Within r2SCAN meta-GGA, Fe4IrGa (P4/mmm) is found to have an interband ε_2 at 0.5 eV of 63, an interband ε_2 at 0.75 eV of 35, an interband ε_2 at 1 eV of 34, an interband ε_2 at 1.25 eV of 32, an interband ε_2 at 1.5 eV of 28 and an interband ε_2 at 2 eV of 23.

Sc3Zr8 (C2/m) was studied in r2SCAN meta-GGA, where its mean Bader basin volume V_Bader of Sc equals 13.9 Å³ and its mean Bader basin volume V_Bader of Zr equals 27.1 Å³.

TiRu4Si3 (Pmmm) was studied in r2SCAN meta-GGA, where its Ti-3d N(E_F) per eV per Ti atom equals 0.29, its Ru-4d N(E_F) per eV per Ru atom equals 0.11 and its Si-3p N(E_F) per eV per Si atom equals 0.040.

NaLi3V4O12 (C2) was studied in r2SCAN meta-GGA, where its ΔE_f equals -2.52 eV per atom.

Within r2SCAN meta-GGA, ordered BaGa2.5Al1.5 (P-4m2) is found to have an interband ε_2 at 0.5 eV of 38, an interband ε_2 at 0.75 eV of 31, an interband ε_2 at 1 eV of 24, an interband ε_2 at 1.25 eV of 22, an interband ε_2 at 1.5 eV of 25 and an interband ε_2 at 2 eV of 28.

Within r2SCAN meta-GGA, ScZnSn (P63/mmc) is found to have a real part of the dielectric constant at a wavelength of 633 nm of 2.9 and an imaginary part of the dielectric function at 633 nm of 24.

Cs2LiLaI6 (P-3m1) was studied in r2SCAN+rVV10, where its ΔE_f equals -1.70 eV per atom.

FeRh4Ir (Pmmm) was studied in r2SCAN meta-GGA, where its NN Rh–Rh separation equals 2.63 Å, its shortest Fe–Rh bond length equals 2.66 Å and its shortest Rh–Ir bond length equals 2.68 Å.

Au2Sb (Cmcm) was studied in r2SCAN meta-GGA, where its density of states at the Fermi level with spin-orbit coupling equals 0.38 per eV per atom.

Ba6MgAu2 (Immm) was studied in r2SCAN meta-GGA, where its atomic volume equals 44.0 Å³ per atom.

Within r2SCAN+U+rVV10, SrIn2CrBr6 (P-1) is found to have a conduction-band effective mass at 5° from [110] of 2.1 m_0 and a conduction-band effective mass at 8° from [1−10] of 3.2 m_0.

Within r2SCAN+rVV10, InIBr (C2) is found to have a m_h* along b of 0.44 m_0, a hole effective mass m_h* at 19° to the [101] axis of 0.66 m_0 and a hole effective mass m_h* at 6° to the [10−1] axis of 0.91 m_0.